[rev-vdW-DF2] clean RuAl(110) surface, ordered monolayer of the alkyne C8H6 (R-C≡CH → RCC* + ½ H2, R = phenyl), surface density 3.19 molecules per nm², 2 in each cell (remark: this kind of calculation missed its lab check; r2SCAN+rVV10's magnetism here may be an artefact; such changes were mostly too negative): WF shift vs. uncoated substrate = -1.05 eV
[HSE06 on r2SCAN geometries] amorphous In-Zn oxide (In:Zn = 1:3), O atom (neighbours Zn at 2.06 Å (which has 4 O), Zn at 2.08 Å (4 O), In at 2.13 Å (4 O), In at 2.17 Å (5 O); 2.64 Å from the defect) at an O vacancy holding one H (charge +1; as H on metal; the missing O was bonded to 1 In and 3 Zn; nearest metals Zn at 1.7 Å, Zn at 2.2 Å, In at 2.2 Å, Zn at 2.5 Å and Zn at 3.2 Å) (remark: such values missed their lab check; a learned potential made the glass): ¹⁷O quadrupole coupling constant (C_Q) = 2.48 MHz, EFG asymmetry parameter η = 0.46
[DFT-LDA] polar orthorhombic (Pca21) Hf0.5Zr0.5O2 with N on 3.12% of the anion sites and F on 3.12% of the anion sites, stress-free, one quasi-random Hf16Zr16O60N2F2 cell, single domain, axis 1 the long one and 3 along the polarization as counted from fluorite (remark: not checked against measurements): elastic stiffness coefficient c11 (Voigt notation) = 417 GPa, elastic stiffness coefficient c22 (Voigt notation) = 407 GPa, elastic stiffness coefficient c33 (Voigt notation) = 403 GPa, elastic stiffness coefficient c23 (Voigt notation) = 142 GPa, elastic stiffness coefficient c13 (Voigt notation) = 133 GPa, elastic stiffness coefficient c12 (Voigt notation) = 168 GPa
[r2SCAN+rVV10] CO on unpassivated, bare Nb(110), 0.81 intact molecules per nm²: length of the shortest adsorbate-to-surface O-Nb bond = 2.27 Å, length of the shortest adsorbate-to-surface C-Nb bond = 2.03 Å, largest Δd(C-O) on adsorption = 0.214 Å
[transition-state theory on HSE06-D3(BJ)//r2SCAN+rVV10 with a CCSD(T) cluster correction] α-cristobalite SiO₂(101) surface with 4.9 NH₂ groups per nm², etch step (*O)3Si(NH2) + HCl(g) → (*O)3SiCl + NH3(g) (HCl replacing NH2), A_cell = 1.63 nm² (remark: r2SCAN+rVV10 missed its lab check on barriers; a higher saddle may lie on the way; a lower path may exist; a proton is already shared or passed in the adsorbed state; the saddle covers only a later part of the step; the surface is metastable, as it has a lower form): log10 of the rate constant in s⁻¹ for reaction from the adsorbed state at 25 °C = -6.9, log10 of the rate constant in s⁻¹ for reaction from the adsorbed state at 250 °C = 1.8, log10 of the rate constant in s⁻¹ for reaction from the adsorbed state at 600 °C = 6.5
[RPBE ΔSCF on r2SCAN+rVV10 geometries] bare Pt(111), Ta atom (in Cl4Ta; bonded to 4 Cl, and to 3 Pt of the surface) of the adsorbed product of the step TaCl5 → TaCl4* + Cl*, coverage 0.94 per nm² (remark: its lab check passed, but had no case like this; the program warned about the relaxation's electronic state; its calibration, in a metal, may not carry over; the product may have lower forms; less sure for a transition metal in a compound): Ta 4f7/2 binding energy (referenced to the Fermi level, calibrated to one measured line) = 24.48 eV
[HSE06 ΔSCF on r2SCAN+rVV10 geometries] bare (100)-oriented germanium surface with asymmetric dimers in a primitive (2×2) pattern, Mo atom (in MoO2; bonded to 2 O, and to 2 Ge of the surface) of the adsorbed product of the step MoO2Cl* → MoO2* + Cl* (earlier: MoO2Cl2 dissociates at its bond to Cl), θ = 0.78 nm⁻² (remark: its lab check passed, but had no case like this; its calibration, in a metal, may not carry over; the product may have lower forms; less sure, as electrons probably drifted into a level that the hole pulls down; less sure for a transition metal in a compound): binding energy Eb of the molybdenum 3d5/2 level with respect to the vacuum level of the surface without adsorbates (calibrated to one measured line) = 233.91 eV
[RPBE on r2SCAN+rVV10 geometries] one Ti atom on free-standing pristine monolayer 1T-PtS2 (remark: not checked against measurements; may not be converged; a trap on the path costs more to leave): ΔE‡ for passage through the sheet, relative to the landing site = 0.38 eV
[rev-vdW-DF2] interstitial chlorine in the subsurface region of TiN(100), Cl areal density 1.4 nm⁻², energetically preferred site between 2.15 and 4.3 Å deep (remark: this method missed its lab check on pure metals): Cl absorption energy relative to gas-phase HCl − ½ H₂ (negative = exothermic) = 10.30 eV, energy relative to the Cl adatom = 11.87 eV
[GGA-PBEsol] bare Al(111), band of the bend of CH bonded to two C and Ru (the 5th highest in wavenumber of 6 such; 2 modes per cell) at the reacting site after the step RuCp2 → Ru(C5H5)* + C5H5*, 1.1 nm² cell (remark: not checked against measurements; the product may have lower forms): surface-normal component of the infrared intensity per cell = 0.1 km/mol
[r2SCAN on r2SCAN+rVV10 geometries] amine-functionalized monoclinic HfO₂(001) bearing 3.8 bridging NH₂ and 3.8 bridging OH groups per square nanometer, F atom (in F5Mo; bonded to Mo; F-Mo 1.87 Å) of reacted MoF6 (split into F5Mo (on O) and F (on Hf)), θ = 0.95 nm⁻² (remark: the surface is metastable, as it has a lower form; other products may be lower): F Bader charge (ground state) = -0.60 e
[HSE] cubic AsGa, complex formed by antisite gallium on the arsenic sublattice and antisite gallium on the arsenic sublattice (Ga_As–Ga_As), charge 0, spin 1, about Cs symmetry, nucleus: Ga with 4 Ga at 2.40 to 2.57 Å, part of the defect and with the most spin, mean of 2 alike (remark: the ground state is unsure): Voronoi spin population of the atom = 0.249 electrons, net s-electron spin within the atom's projector augmented-wave sphere = -0.001 electrons, p-orbital spin population in the atom's PAW sphere = 0.205 electrons, atomic d spin population ρd (PAW sphere) = 0.011 electrons